First-principles data

DFT-PBEsol run on PdCrSb2 [P-3m1], (10-10) surface, 7.1 Å film finished: magnetic moment = 0.78 μB per atom
DFT-PBE run on Ce2O2Te [I4/mmm], (101) facet, 3.9 Å slab finished: magnetic moment = 0.40 μB per atom
DFT-r2SCAN run on Fe4AlGeO8 [F-43m] finished: magnetic moment = 1.21 μB per atom
DFT (LDA) run on EuAl4 [I4/mmm], (100) surface, 4.3 Å film finished: magnetic moment = 1.46 μB per atom
RPBE run on CoCu [P63/mmc], (10-10) surface, 6.4 Å film finished: magnetic moment = 0.82 μB per atom
DFT-PBEsol run on PdAu, (001) film, parent-cubic {111} orientation, thickness of about 12 Å, with replacement of the outermost palladium by nickel finished: magnetic moment = 0.15 μB per atom
PBE+D2 run on MgMnGe [P4/nmm], (001) facet, 19.3 Å slab finished: magnetic moment = 0.65 μB per atom
DFT-PBE run on CrSb2 [Pnnm], (010) facet, 13.8 Å slab (remark: not the ground state) finished: magnetic moment = 1.02 μB per atom
vdW-DF2 run on TiVO4 [Cmmm] finished: magnetic moment = 0.17 μB per atom
DFT-PBEsol run on Mn2FeNi [P4/mmm] finished: magnetic moment = 1.85 μB per atom
DFT-PBE run on VSe, (11-20) film, ≈7-Å-thick layer (remark: not the ground state) finished: magnetic moment = 1.06 μB per atom
DFT (LDA) run on SbVSe4 [P2/m], sheet, 1 layer (remark: doubtful: the cell's symmetry or starting geometry may have kept it from a lower structure) finished: magnetic moment = 0.03 μB per atom